Calculated properties

formula; symmetry; system; method; remark; ¹⁷⁷Hf isotropic hyperfine parameter a_iso [MHz]; axial part (A∥ − A_iso)/2 of the ¹⁷⁷Hf hyperfine tensor [MHz]
monoclinic HfO2; P2_1/c, no. 14; (In_{Hf}–H_{i}) defect complex, charge -1, spin 1/2, about C1 symmetry, nucleus: Hf with 7 O at 2.04 to 2.26 Å, 5.65 Å from the atom with the most spin; HSE; "hardly checked against measurements for such a metal; this charge is never the stable one; the orbital term is left out, and may be large; the isotropic part lacks core polarization"; 16.5; -0.40